Simulation summary

transition state for the gas-phase ligand-exchange reaction BBr3 + BH3 → BHBr2 + BH2Br, step 2 of 2 on the singlet surface / ωB97X-D3(BJ) / length of the B–Br bond that is cleaved in the reaction: 2.92 Å / bond order (Mayer) of the B–Br bond broken on going from reactants to products: 0.12 / length of the B–H bond that is cleaved in the reaction: 1.74 Å / bond order (Mayer) of the B–H bond broken on going from reactants to products: 0.18 / r(B–H) for the bond made in the reaction: 1.21 Å / Mayer bond order (MBO) of the B–H bond created during the reaction: 0.81
cubic diamond (C), monovacancy complexed with O on a lattice site, charge 0, spin 1, about C3v symmetry, nucleus: C with 4 C at 1.53 to 1.55 Å, 2.44 Å from the atom with the most spin, mean of 3 alike / r²SCAN on HSE06 geometries / Voronoi atomic spin population ρ: 0.029 electrons
α-cristobalite SiO2(101) slab with single (Q3) silanols at a coverage of 4.9 nm⁻², adsorbed product of the step O-Hf(C5H5)(NMe2)2* + H → O-Hf(C5H5)(NMe2)(NMeCH2)* + H2 (earlier: HfCp(NMe2)3 binds at O-H and loses NMe2 as HNMe2), θ = 0.61 nm⁻² / r²SCAN on r²SCAN+rVV10 geometries (remark: the product may have lower forms) / adsorbate-induced VL shift vs. the surface before adsorption: -0.55 eV
gas-phase ligand-exchange intermediate (reactants ZnCl2 + AlI3, products ZnClI + AlClI2), singlet state, after bond formation but before bond cleavage / ωB97M-V//ωB97X-D3(BJ) (remark: not checked against measurements) / relative enthalpy ΔH at 298 K (isolated reactants taken as zero): -123.9 kJ mol⁻¹